* alpha-Al2O3 (space group R-3c), Si on Al's site, charge 0, spin 1/2, about C3 symmetry, nucleus: O with 3 Al at 1.80 to 1.92 Å, 2.32 Å from the atom with the most spin, mean of 3 alike: r2SCAN on HSE06 geometries (remark: this charge is never the stable one) oxygen-17 quadrupole coupling constant (QCC) 2.25 MHz, site spin magnetisation (Voronoi-cell integration) 0.087 electrons